DFT results

SiH2Cl2/hydroxylated α-Al2O3(0001), bridging OH density 15.3 nm⁻², undissociated, 0.73 molecules/nm² by rev-vdW-DF2//r2SCAN+rVV10 (remark: not checked against measurements; a bond of the surface opens) -> adsorption energy E_ads (negative = exothermic) -0.52 eV
N at the Ir(111)/bcc Ta(110) coincidence interface, interfacial solute density of one atom per 0.77 nm², 6:5 surface cells in coincidence at 19.5°, tantalum layer strained by 0.8% and -1.3% by r²SCAN (remark: not checked against measurements; an idealized interface, with no sites tried inside the Ta) -> solute binding energy at the most stable site relative to an interstitial site in bulk Ir, negative if bound -4.91 eV
monoclinic ZrO2(-111), hydroxylated (4.5 bridging OH per nm²), reaction O-H* + RuCp2 → O-Ru(C5H5)* + CpH (RuCp2 = bis(cyclopentadienyl)ruthenium), at a gas pressure of 10 Pa, in a 1.33 nm² simulation cell by transition-state theory on r2SCAN+rVV10 (remark: this method missed its lab check on sticking probabilities) -> Arrhenius activation energy of the reaction from the adsorbed state at 250 °C 1.95 eV, log₁₀ of the Arrhenius prefactor for the surface reaction starting from the adsorbed state, in s⁻¹, at 250 °C 12.3, lg(k/s⁻¹) for the reaction starting from the adsorbed state, 250 °C -6.5, log10 kr (reverse reaction, kr in s⁻¹) at 250 °C 6.8, log10 γ (γ = reaction probability per collision) at 250 °C -15.8
WOCl4 adsorbed on the Si-terminated (112) surface of tetragonal WSi2 by detailed balance with unit sticking on RPBE//rev-vdW-DF2 (remark: the same calculation in rev-vdW-DF2 missed its lab check on binding energies; some starts fell apart, so it may be short-lived) -> log₁₀ of the desorption rate coefficient in s⁻¹ at 200 °C 9.4, log₁₀ of the desorption rate coefficient in s⁻¹ at 300 °C 10.8, log₁₀ of the desorption rate coefficient in s⁻¹ at 400 °C 11.7
amorphous indium gallium zinc oxide with an atomic ratio of In:Ga:Zn = 2:1:1, Zn atom (bonded to 4 O; 3.34 Å from the defect) at an O vacancy (charge 0; the missing O was bonded to 1 Ga and 2 Zn; nearest metals Ga at 1.6 Å, Zn at 1.6 Å, Zn at 2.8 Å, Zn at 3.0 Å and Zn at 3.3 Å) by LAK on r2SCAN geometries (remark: such values missed their lab check; a learned potential made the glass) -> ⁶⁷Zn NQCC (C_Q) 9.5 MHz
amorphous In-Ga mixed oxide with a molar In-to-Ga ratio of 3:1, O atom (bonded to 4 In at 2.14 to 2.21 Å), melt-quench model no. 2, without defects by LAK on r2SCAN geometries (remark: such values missed their lab check; a learned potential made the glass; the sign means little, as η is near 1) -> ¹⁷O quadrupole coupling constant (C_Q) 1.98 MHz
P21/c HfO2, εxx = εyy = +2% referred to the polar phase's (111) plane, this phase's own lowest-energy orientation by GGA-PBEsol (remark: not checked against measurements) -> energy difference from the polar Pca2_1 film, E − E_film(Pca2_1) -21.4 meV per formula unit
N-transfer step from adsorbed CH3N to the Mo(110) surface, CH3N* → CH3* + N* by RPBE//rev-vdW-DF2 (remark: not checked against measurements) -> reaction energy relative to isolated adsorbed species, without coadsorbate interactions -0.37 eV
As2Se3 [C2/m], Si on Se's site, on the 4i site with 3 As neighbours at a mean 2.64 Å, with the pure elements as reservoirs by HSE (remark: not checked against measurements) -> defect formation enthalpy with the Fermi energy at midgap 1.25 eV, favored charge state for the Fermi level at the gap center -2 e, defect formation energy at the valence band maximum (q = 0) 1.27 eV, defect formation energy at the valence band maximum (q = -2) 2.27 eV
CdTe [F-43m, #216], slip by 1/2[1-10] on (111), shuffle-type slip, interplanar direction compressed by 3%, energy counted with the work against the fixed normal stress by PBEsol on r2SCAN geometries (remark: not checked against measurements) -> unstable stacking fault energy γ_usf with relaxation only normal to the slip plane 435 mJ/m²
amorphous InGaZnO4 of low density (4.75 g/cm³), O atom (of a hydroxyl; neighbours Zn at 2.08 Å (which has 4 O), Zn at 2.13 Å (4 O), In at 2.17 Å (5 O); H at 0.971 Å; 0.97 Å from the defect) at interstitial H (charge -1; as a hydroxyl; nearest metals Zn at 2.5 Å, In at 2.6 Å, Zn at 2.6 Å, In at 3.0 Å and Zn at 3.0 Å) by HSE06 on r2SCAN geometries (remark: such values missed their lab check; a learned potential made the glass; it may ionize in a larger cell; metals trap two of the electrons, and in HSE06 such forms are almost never as stable as charge +1) -> ¹⁷O quadrupole coupling constant (C_Q) -6.26 MHz, asymmetry parameter η of the electric field gradient tensor 0.59
dehydrated a-SiO2 (strained, exposed Si sites, 1.4 free OH nm⁻²), Cl atom (in Cl3Hf; bonded to Hf; one of 3 alike) of reacted HfCl4 (split into Cl3Hf (on O) and Cl (on Si)), coverage 0.69 × 10¹⁴ cm⁻² by HSE06 ΔSCF on r2SCAN+rVV10 geometries (remark: its lab check passed, but had no case like this; one small patch, and a learned potential made the glass; the surface is metastable, as it has a lower form; other products may be lower) -> Cl 2p3/2 binding energy (referenced to the vacuum level of the adsorbate-free surface, calibrated to one measured line) 205.42 eV
pristine W(110), NH3 adsorbed on a full inhibitor layer of butanethiol (bound by BuSH → C4H9* + S* + ½ H2; 2.7 per nm²), at a gas pressure of 10 Pa, in a 1.48 nm² simulation cell by transition-state theory on r2SCAN+rVV10 (remark: this method missed its lab check on layers' densities and losses; includes a rearrangement of the surface) -> base-10 logarithm of the equilibrium fractional coverage of the intact adsorbate at 250 °C, without reactions -10.0
Si-Si bond cleavage in SiH(OSiH3)(SiH3)-SiH3 (a cluster model of the native oxide on silicon) by HF2⁻ in aqueous solution, microsolvated by 3 extra waters, 1 mol/L etchant, associative route by r2SCAN-D4/SMD//B3LYP-D4 (remark: this method missed its lab check) -> G_rel of the reactant complex (RC) at 25 °C, with the infinitely separated reactants set to zero 32.8 kJ/mol, relative free energy ΔG of the adduct IM1 at 25 °C (separated reactants taken as zero) 36.1 kJ/mol, ΔG‡ of TS2 (Si–Si scission, 25 °C) measured from the separated reactants 69.3 kJ/mol, ΔG(IM2) relative to isolated reactants (bond cleaved, new group on central atom, T = 25 °C) 65.5 kJ/mol, ΔG(TS3, 2 H transfers) vs. separated reactants at 25 °C 65.8 kJ/mol, Gibbs free energy of the product complex relative to the separated reactants at 25 °C -88.4 kJ/mol
AlN(10-10), with one OH on each top Al and one H on each top N, after replacing 6.5 OH per nm² by F, removal of one surface atom as AlF3(g), 0.93 nm² slab cell by RPBE//r2SCAN+rVV10 (remark: not checked against measurements; an upper bound; the starting surface has a lower form) -> removal energy at the easiest site found, with any ligands taken from the surface 6.21 eV
reaction TiI4* + Si* → TiI3* + SiI* on Si-terminated C54-TiSi2(111) precovered with 8.8 Si per nm², slab cell with a surface area of 1.36 nm² by harmonic transition-state theory on r2SCAN+rVV10//rev-vdW-DF2 (remark: the same calculation in rev-vdW-DF2 missed its lab check on clean surfaces' barriers; may be too fast, as any rise to the separated fragments isn't counted) -> common logarithm of the rate constant of the forward reaction in s⁻¹ per site, at 200 °C and unit coverages 7.8, common logarithm of the rate constant of the forward reaction in s⁻¹ per site, at 300 °C and unit coverages 8.6, common logarithm of the rate constant of the forward reaction in s⁻¹ per site, at 400 °C and unit coverages 9.1